Computed values

Within DSH, Mg<sub>2</sub>CdZnSe<sub>2</sub>S<sub>2</sub> (C2, monoclinic) is found to have a theoretical band gap of 3.7 eV.
Within PBEsol, Rb<sub>2</sub>AuH<sub>5</sub> (I4mm, tetragonal) is found to have a static dielectric constant ε<sub>0</sub> of 6.
Within vdW-DF3-opt2, SrIr<sub>2</sub>As<sub>2</sub> (I4/mmm, tetragonal) is found to have an average volume per atom of 20 Å^3/atom.
Within evGW@r²SCAN, SrSeO<sub>4</sub> (I4<sub>1</sub>/amd, tetragonal) is found to have a theoretical band gap of 8.1 eV.